DFT results

| crystal | symmetry | system | theory | remark | result |
|---|---|---|---|---|---|
| indium zinc oxide (amorphous, 1 In per 3 Zn) | - | O atom (bonded to 4 Zn; 3.22 Å from the defect) at an O vacancy holding one H (charge -1; as H on metal; the missing O was bonded to 2 In and 2 Zn; nearest metals Zn at 2.1 Å, In at 2.2 Å, In at 2.3 Å, Zn at 2.8 Å and Zn at 3.0 Å) | DFT-r2SCAN | not checked against measurements; a learned potential made the glass; it may ionize in a larger cell; metals trap two of the electrons, and in HSE06 such forms are almost never as stable as charge +1; without the cell's charged background, about 0.2 eV higher per unit of positive charge; with the core hole its sign may differ | O 1s XPS binding energy shift (initial-state approximation) referenced to the mean of all O sites in the defect-free film 0.16 eV; initial-state chemical shift of the O 1s XPS binding energy from the same atom's defect-free value 0.05 eV |
| MoF5* → MoF4* + F* on Mo(110) precovered with 7.1 CH3/nm² | - | 1.12 nm² cell | harmonic transition-state theory on rev-vdW-DF2 | this method missed its lab check on clean surfaces' barriers; the layer rearranges into a higher form than its reference, and a lower one may exist; the barrier may be too high, as the path starts above the reactants' lowest state; may be too fast, as any rise to the separated fragments isn't counted | decadic logarithm of the forward rate coefficient in s⁻¹ at 200 °C 7.3; decadic logarithm of the forward rate coefficient in s⁻¹ at 300 °C 8.3; decadic logarithm of the forward rate coefficient in s⁻¹ at 400 °C 9.0 |
| 4H-silicon carbide | P6_3mc | S–P defect pair (S_C–P_Si), 4H polytype, charge +1, on the Si site with 4 C at 1.88 to 1.89 Å and the C site with 4 Si at 1.88 to 1.90 Å, atom: P with 3 C at 1.81 Å and 3 Si at 2.47 to 2.48 Å, part of the defect | PBEsol ΔSCF on r2SCAN geometries | such values missed their lab check, which had only other elements | ΔEB(P 2p) relative to P_Si (q = +1) -1.60 eV |
| TiSi2 | Fddd | free-standing 0.87 nm thick (111) film, with a the shortest axis and c the longest, 14 atomic layers, both faces Si-terminated and cut 0.28 Å above the next Si layer, with 4.4 Cl atoms/nm² adsorbed in an ordered layer on the top face, 300 K, current along [1-10], by projection on atomic spheres | DFT-r2SCAN | - | proportion of the total ballistic conductance G_bal in atomic plane 6 from the top (a plane of silicon) 1.9 %; proportion of the total ballistic conductance G_bal in atomic plane 7 from the top (a plane of silicon) 1.9 %; proportion of the total ballistic conductance G_bal in atomic plane 8 from the top (a plane of silicon) 1.9 %; proportion of the total ballistic conductance G_bal in atomic plane 9 from the top (a plane of silicon) 1.9 %; proportion of the total ballistic conductance G_bal in atomic plane 10 from the top (a plane of titanium) 16.9 %; proportion of the total ballistic conductance G_bal in atomic plane 11 from the top (a plane of titanium) 16.5 % |
| wurtzite AlN with Sr on 4.17% of the cation sites and Ti on 4.17% of the cation sites | - | stress-free, one quasi-random Al44Sr2Ti2N48 cell, uniform polarization reversal through the layered hexagonal structure | HSE06 on r2SCAN+rVV10 geometries | - | theoretical Eg (at the transition state) 2.7 eV |
| zinc-blende SiGe | F-43m | Ni incorporated on the Si sublattice, an ordered alloy, charge +1, spin 1/2, about C3v symmetry, nucleus: Ge with 4 Si at 2.40 Å, 6.04 Å from the atom with the most spin, mean of 3 alike | r2SCAN on HSE06 geometries | sensitive to the k-mesh | ∫(ρ↑ − ρ↓) dV over the atom's Voronoi cell 0.023 electrons |
| wurtzite SrO with 4 Be for Sr in 16 formula units | - | one quasi-random cell, stress-free | DFT (LDA) | not checked against measurements; the wurtzite cell is probably only metastable; the wurtzite cell's phonons weren't tested | polymorph energy relative to rock salt 94.6 meV per formula unit |
| hafnium nitride | Fm-3m | vacancy-assisted Be migration, on N's site, paired with a vacancy of N | PBEsol on r2SCAN geometries | not checked against measurements; activation energies built on it missed their lab check | activation energy for migration in three dimensions 4.02 eV; E_saddle,max (solute hops) − E_min (solute–vacancy pair) 4.02 eV |
| the reaction O2* → 2 O* on Ir(111) precovered with 2.5 Me-amd per nm² | - | 1.61 nm² cell, Me-amd: N,N'-dimethylacetamidinate | optB88-vdW//rev-vdW-DF2 | the same calculation in rev-vdW-DF2 missed its lab check on clean surfaces' barriers; the clean surface's cell may differ in width | change in apparent activation energy relative to the clean surface, both measured from the gas phase -0.43 eV |
| α-cristobalite SiO2 cut along the (101) plane and hydroxylated to 4.9 Q³ Si–OH groups per nm² | - | etch step (*NH)SiF3 + HF(g) + H2O(g) → *NH2 + H2O(g) + SiF4(g) (HF breaking the last Si-N back bond, with H2O as the proton's relay), 1.63 nm² cell | rev-vdW-DF2//r2SCAN+rVV10 | not checked against measurements; the reference surface relaxed to a lower form | E_coads (both molecules before reaction, negative when bound) -1.15 eV; reaction energy from separated reactants to separated products -0.54 eV; energy of reaction from infinitely separated reactants to surface-bound products prior to desorption -1.16 eV |
| Si at the Σ9 (114)[1-10] symmetric tilt grain boundary in bcc W | - | 1.17 solute atoms per nm² | DFT-r2SCAN | this method missed its lab check | E_seg at the most stable site (reference: most stable site in bulk W, negative = bound) -1.72 eV |
| a-In–Ga–Zn–O with cation ratio In:Ga:Zn = 1:3:6 | - | hydroxyl's O at interstitial H (charge +1) | r2SCAN ΔSCF | a learned potential made the glass; some sites aren't minima in HSE06; some sites include a lasting rearrangement of the glass | intersite spread in the chemical shift of the O 1s photoelectron binding energy (1σ, 31 sites) 0.45 eV |
| C on O's site with added F near the interface of amorphous Al2O3 on amorphous InGaZnO4 | - | 2.8 Å into the amorphous InGaZnO4 from interface 1 | DFT-HSE06 | one site in one model; includes a wider rearrangement of the stack; an unsure charge correction; not checked against measurements | energy gain on capture of a free F atom (positive if bound), Fermi level at the a-InGaZnO4 valence band maximum 1.69 eV; Eb(F) at EF = midgap of a-InGaZnO4 (vs. free F atom, Eb > 0 means bound) 3.00 eV; dissociation energy for release of a free F atom, EF = E_CBM of a-InGaZnO4 4.42 eV |
| cation-deficient rocksalt Zn0.67Mg0.33O with 2.08% Zr and 2.08% compensating vacancies on the cation sublattice | - | stress-free, one quasi-random Zn30Mg16ZrO48 cell | HSE06 on r2SCAN+rVV10 geometries | this method missed its lab check | theoretical Eg (counting any defect levels) 3.6 eV |
| wurtzite GaN | P63mc | Ca on Ga's site next to In on Ga's site, charge 0, spin 1/2, about C1 symmetry, nucleus: Ga with 4 N at 1.92 to 1.95 Å, 1.95 Å from the atom with the most spin | DD-PBE0 on HSE06 geometries | - | ⁶⁹Ga quadrupolar coupling constant CQ 19.9 MHz; ∫(ρ↑ − ρ↓) dV over the atom's Voronoi cell -0.007 electrons |
| Al(CH3)2 adsorbed on Al/Ir-terminated IrAl(110) precovered with 15.6 Ir per nm² | - | 1.02 nm² cell | RPBE//rev-vdW-DF2 | the same calculation in rev-vdW-DF2 missed its lab check on clean surfaces; an adsorbed state may be short-lived | energy of formation from Al(s), CH4(g) and H2(g) -0.14 eV; coverage-induced change in adsorption energy from the clean surface (positive if weaker) -0.39 eV |
| surface reaction Si3H8(ad) → SiH3SiHSiH3(ad) + H(ad) on the Si termination of tetragonal WSi2(112) in the presence of preadsorbed Si (14.5 atoms per nm²) | - | 1.24 nm² cell | rev-vdW-DF2 | this method missed its lab check on clean surfaces' barriers; the surface itself rearranges; the layer rearranges into a lower form than its reference; an adsorbed state may be short-lived; the search may have missed a lower arrangement of the layer | forward activation barrier from the adsorbed reactant 0.38 eV |
| rhombohedral Bi2Te3 | R-3m | Pd on Bi's site | DD-RSH-CAM | a charge may not be stable; this method missed its lab check | most positive stable charge 1 e; lowest stable charge state q -3 e |
| a-In–Ga–Zn–O with cation ratio In:Ga:Zn = 1:1:2 | - | Ga atom (bonded to 4 O; 3.86 Å from the defect) at an O vacancy holding two H (charge +2; as one H on metal and a hydroxyl; the missing O was bonded to 2 In and 2 Zn; nearest metals Zn at 1.9 Å, In at 2.2 Å, In at 2.5 Å, Zn at 2.6 Å and Ga at 3.3 Å) | DFT-r2SCAN | not checked against measurements; a learned potential made the glass; without the cell's charged background, about 0.2 eV higher per unit of positive charge; with the core hole its sign may differ | Ga 1s XPS binding energy shift (initial-state approximation) referenced to the mean of all Ga sites in the defect-free film 0.07 eV; initial-state chemical shift of the Ga 1s XPS binding energy from the same atom's defect-free value 0.13 eV |
| wurtzite AlN alloyed with Ca and Ge at 16.7% and 16.7% of the cation sites, respectively | - | stress-free, one quasi-random Al32Ca8Ge8N48 cell, lowest unconstrained path found for polarization reversal in 48 formula units | r2SCAN+rVV10 | not checked against measurements | ferroelectric switching barrier 59.9 meV per formula unit |
| an O vacancy with added H near the interface of Hf0.5Zr0.5O2/SiO2 on Si(001) | - | 0.1 Å into the amorphous SiO2 from interface 2, the first interface of SiO2 with Hf0.5Zr0.5O2 | DFT-HSE06 | one site in one model; not checked against measurements | passivation reaction energy referenced to molecular H2 (EF at Si mid-gap, negative = exothermic) -0.91 eV |
| the aqueous cleavage of the Si-O bond of Si(OH)3-OSO2OH (a cluster model of SiO2 in sulfuric acid) by HO2⁻ (keeping its O-O bond) | - | 3 further explicit waters, etchant at 1 mol/L, associative path | ωB97M-V/SMD//B3LYP-D4 | this method missed its lab check | electronic energy of the post-reactive complex measured from the reactants at infinite separation -193.7 kJ mol⁻¹ |
| sinoite (disilicon dinitride oxide) | - | H–P defect pair (H_i–P_Si), in its lowest form at each charge | DFT-r2SCAN | not checked against measurements | trace of the relaxation volume tensor for q = -2, EF at the VBM 19.8 Å3; relaxation volume ΔV_rel of the -2 charge state, Fermi energy at the conduction band edge -1.5 Å3; change in formation energy per unit tensile biaxial strain in the (001) plane for charge state -2 with the Fermi level at the valence band maximum -266 meV/%; strain derivative of the defect formation energy under uniaxial tension along [100], charge state -2, Fermi level at the VBM -114 meV/% |
| cubic indium phosphide | F-43m | migration of the Ga interstitial, path: the lowest for long-range travel, charge +1 | DFT-HSE06 | - | diffusion energy barrier 1.15 eV |
| In substituting for Al at the (211) twin boundary in θ-CuAl2 | - | one solute atom per 0.74 nm² | DFT-r2SCAN | not checked against measurements | solute-induced change in the work of separation per solute atom in the Rice-Wang model, solute staying where cleavage leaves it (negative = embrittling) -0.34 eV; segregation-induced change in ideal work of fracture per unit area, solute staying at its as-cleaved site -0.07 J/m2; solute segregation energy to the free surface of CuAl2, substitutional bulk reference, no migration to another surface site after cleavage (negative favours segregation) -0.55 eV |
| monoclinic zirconia | - | Hf–Cl defect pair (Hf_Zr–Cl_O), charge 0, spin 1/2, on the O site with 3 Zr at a mean 2.09 Å, about C1 symmetry, nucleus: Zr with 7 O at 2.03 to 2.32 Å, 4.02 Å from the atom with the most spin | PBEsol on HSE06 geometries | - | ∫(ρ↑ − ρ↓) dV over the atom's Voronoi cell 0.035 electrons |
| (10-14) facet of FeCl2 | - | reaction Fe(CH3)2* → Fe vacancy + Fe(CH3)2(g) at a top Fe atom (originally bonded to 5 Cl), 1.50 nm² cell | rev-vdW-DF2//r2SCAN+rVV10 | not checked against measurements; another spin state is close in energy; includes a rearrangement of the surface; its electronic state is in doubt; the vacancy's form may be peculiar to r2SCAN+rVV10 | energy cost of releasing the etch product from the surface into the gas phase 2.20 eV |
| Si/Ti-terminated Ti5Si3(0001) with Cl in a subsurface interstitial position | - | 2.1 Cl atoms/nm², most stable site 2.15 to 4.3 Å deep | RPBE on rescaled rev-vdW-DF2 geometries | the same calculation in rev-vdW-DF2 missed its lab check on pure metals | absorption energy E_abs of Cl referenced to HCl(g) − 1/2 H2(g) (negative when exothermic) -0.01 eV; energy relative to the adsorbed state Cl* 2.26 eV |
| AlN in the zinc blende structure with P on 4.17% of anion sites | - | stress-free, Al48P2N46 cell | HSE06 on r2SCAN+rVV10 geometries | this method missed its lab check | theoretical Eg (counting any defect levels) 3.3 eV |
| monoclinic gallium oxide | - | vacancy–S defect pair (V_O–S_O), on the O site with 3 Ga neighbours at a mean 1.91 Å and the O site with 4 Ga neighbours at a mean 2.01 Å, net spin 1 μB at charge +3 and 0 μB at charge +2 | DFT-HSE06 | one charge is never the lowest (negative U); the same atoms are lower as another defect; the pair isn't bound at some charges; such values missed their lab check | PL FWHM (0 K, electron capture, initial charge +3) 0.61 eV |
| substrate-free single-layer h-BN | - | one impact of a neutral 35 eV Ar atom, incident along the normal, aimed at a point 0.1 Å from the highest B atom, on a line that passes 0.10 Å from B at the top and 1.38 Å from N at the top, slab at 0 K, depths below the host's highest atom, negative above it | r2SCAN molecular dynamics | one trajectory, not a mean | slab KE at t = 1 fs 0.00 eV; slab KE at t = 6 fs 0.00 eV; slab KE at t = 11 fs 0.01 eV; slab KE at t = 16.3 fs 0.46 eV; slab KE at t = 21.1 fs 6.99 eV; slab KE at t = 24.5 fs 15.47 eV |
| zircon-type ZrSiO4 | - | H at an interstitial site, charge +1, C1 symmetry, local vibrational mode: the 4th highest of 4, mostly of atoms other than the defect's H, in a phonon gap | DFT-r2SCAN | its lab check passed, but had no case like this | wave number within the harmonic approximation 768 cm-1; harmonic frequency with the defect's H replaced by D 759 cm-1 |